When Ag2MoI4O14 (space group C2/c, #15) (at the r²SCAN equilibrium geometry) is calculated with G0W0@HSE06, the calculated bandgap is 4.41 eV. We ran DFT (r2SCAN) on the 197Au Mössbauer spectrum of TiIrAu (space group Cmcm, #63) and found that its Au quadrupole splitting is -0.76 mm/s, its Vzz(Au) is -6.74 ×10²¹ V/m² and its asymmetry parameter of the electric field gradient at Au is 0.61. We ran r2SCAN + spin-orbit coupling on Ca2LuRuO6 (space group P2_1/c, #14) and found that its orbital contribution to the Ru magnetic moment with spins oriented along [1 0 0.45] is -0.020 μ_B and its Ru orbital magnetic moment (spin quantization axis along [2 0 −3]) is -0.020 μ_B. When NiPd4Cu4 (space group I4/mmm, #139) is calculated with r2SCAN + spin-orbit coupling, the Pd orbital magnetic moment (spin quantization axis along c) is 0.002 μ_B and the orbital magnetic moment of palladium with spins along the a axis is -0.001 μ_B. When Na2Au2UTe4 (space group C2/m, #12) is calculated with r2SCAN+rVV10, the mean Na Bader volume is 10.2 Å³, the mean Au Bader volume is 24.4 Å³, the mean U Bader volume is 21.9 Å³ and the mean Te Bader volume is 39.8 Å³. We ran r2SCAN with HSE06 band edges on a substitutional F impurity at the O site in BaNb2O4 (space group Pbcm, #57) (4d position, fractional coordinates 0.49, 0.85, 0.25) and found that its (+1/-1) transition level above the valence band is 0.32 eV and its (+1/-1) transition level below the conduction band is 1.14 eV. When Cr2RuIr5 (space group Amm2, #38) is calculated with DFT (r2SCAN), the Weiss constant θ is 312 K. When CuAsO3 (space group R-3, #148) is calculated with HSE06 + spin-orbit coupling (remark: The holes are so heavy that they may hop rather than move in bands, which the calculation assumes), the intrinsic a-axis thermopower at 600 K is -576 μV K⁻¹, the intrinsic a-axis thermopower at 900 K is -375 μV K⁻¹, the Seebeck tensor component Scc at 600 K without doping is -540 μV K⁻¹ and the Seebeck tensor component Scc at 900 K without doping is -356 μV K⁻¹. We ran r2SCAN with HSE06 band edges on antisite Au on the Sb sublattice in AuSbO3 (space group C2/m, #12) (Δμ from equilibrium with the host's decomposition products) (remark: The perfect crystal gains by a distortion that a defect or a carrier set off in another calculation, so it is probably unstable at 0 K, and these numbers are for the undistorted form) and found that its ΔHf (EF = E_VBM + Eg/2) is 1.35 eV. We ran r2SCAN + spin-orbit coupling on Fe5ZnGa2 (space group I4/mmm, #139) and found that its magnetocrystalline anisotropy K is -0.17 MJ/m³ and its E_MAE is -0.021 meV per magnetic atom. We ran r2SCAN with HSE06 band edges on a substitutional W impurity at the Ta site in Sr4RhTaO8 (space group Cmmm, #65) and found that its emission linewidth at 300 K for hole capture by the 0 charge state is 0.55 eV. We ran HSE06 + spin-orbit coupling on electrons in LaF3 (space group P6_3/mmc, #194) (remark: The electrons are so heavy that they may hop rather than move in bands, which the calculation assumes) and found that its Seebeck coefficient at 900 K and a carrier concentration of 1e+19 cm⁻³ is -735 μV K⁻¹, its Seebeck coefficient at 900 K and a carrier concentration of 1e+20 cm⁻³ is -536 μV K⁻¹ and its Seebeck coefficient at 900 K and a carrier concentration of 1e+21 cm⁻³ is -339 μV K⁻¹. We ran r2SCAN+rVV10 on K2Hg2CdTe4 (space group C2/m, #12) and found that its magnitude of CQ(Hg) is 153 MHz and its highest ν_NQR(Hg) is 85.3 MHz. We ran DFT (r2SCAN) on Sc2MgFeC (space group P4/mmm, #123) and found that its mean spins by Hirshfeld partitioning (Fe) is 2.00 μB. When holes in Nb2PdS6 (space group C2/m, #12) is calculated with HSE06 + spin-orbit coupling, the Seebeck coefficient at 300 K and a carrier concentration of 1e+19 cm⁻³ is 7 μV K⁻¹. We ran r2SCAN with HSE06 band edges on antisite S on the O sublattice in La5O2NS4 (space group C2/m, #12) (4i site at (0.5, 0, 0.09), under the growth conditions most favorable for the defect) (remark: further charges may be stable) and found that its ΔEf(q = 0) with the Fermi energy at the VBM is 1.01 eV. We ran r2SCAN + spin-orbit coupling on CaMgMnF6 (space group P-31c, #163) and found that its magnetocrystalline anisotropy K is -0.12 MJ/m³ and its E_MAE is -0.087 meV per magnetic atom. We ran hybrid DFT (HSE06) on the H interstitial in skutterudite CoAs3 and found that its (0/-1) acceptor level above the valence band is 0.56 eV and its (0/-1) acceptor level below the conduction band is 0.05 eV. We ran r2SCAN+rVV10 on La3AuGeSe7 (space group P6_3, #173) and found that its magnitude of CQ(Au) is 462 MHz and its highest ν_NQR(Au) is 231 MHz. When HgZnS2 (space group Pmn2_1, #31) is calculated with DFT (r2SCAN), the effective mass of the hole polaron is 0.64 mₑ. We ran r2SCAN + spin-orbit coupling on Zr2Fe12P7 (space group P-6, #174) and found that its magnetocrystalline anisotropy K is 0.052 MJ/m³ and its E_MAE is 0.0089 meV per magnetic atom. When Tl2PbS2 (space group P-3m1, #164) is calculated with r2SCAN+rVV10, the Vzz(Pb) is -0.07 ×10²¹ V/m² and the asymmetry parameter of the electric field gradient at Pb is 0.00. We ran r2SCAN+rVV10 on Rb2OsBr6 (space group I4/mmm, #139) and found that its magnitude of CQ(Os) is 726 MHz and its highest ν_NQR(Os) is 363 MHz. When LaZnGe (space group I4_1md, #109) is calculated with DFT (r2SCAN), the Drude plasma frequency is 1.89 eV, the r.m.s. Fermi speed is 2.88 ×10⁵ m/s, the bulk resistivity × electron mean free path is 43.1 ×10⁻¹⁶ Ω m², the ωp,min is 1.85 eV, the maximum plasma frequency is 1.92 eV and the resistivity–mean free path product along the best axis is 40.6 ×10⁻¹⁶ Ω m². We ran r2SCAN+rVV10 on P6_3/mmc WSe2(0001) with a P4_2/nmc Nb4O5(201) overlayer (remark: this method failed a lab check: work of separation) and found that its work of separation W_sep is 0.59 J/m^2. We ran r2SCAN with HSE06 band edges on Nb on Hf's site in Hf3GeO8 (space group I-42m) (site 4d at 0 0.5 0.25) (remark: further charges may be stable) and found that its (0/-1) acceptor level below the conduction band is 1.75 eV. We ran DFT (r2SCAN) on BaGeIrO6 (space group P312, #149) and found that its magnetization M is 0.00 μB/atom. When P6_3mc GaN(0001)A with a Pbam Y4C5(010) overlayer is calculated with r2SCAN+rVV10, the minimum distance across the interface d_min is 2.03 Å and the potential step due to the interface dipole is -0.41 eV. We ran hybrid DFT (HSE06) on Ca5P3 (space group I4/mcm) and found that its calculated minimum direct band gap is 1.04 eV. When the O self-interstitial in MgHf2O5 (space group Cmcm, #63) (growth conditions most conducive to defect formation) is calculated with r2SCAN with HSE06 band edges, the ΔHf (EF = E_VBM + Eg/2) is 1.42 eV. We ran DFT (r2SCAN) on amorphous Ni62Zr25Si13 (remark: a learned potential made the glass; the density missed its lab check) and found that its mean coordination by solid-angle shells is 11.757 and its mean bond length by solid-angle shells is 2.689 Å. We ran DFT (r2SCAN) on Ba8PdP2 (space group C2/m, #12) and found that its asymmetry parameter of the electric field gradient at P is 0.11.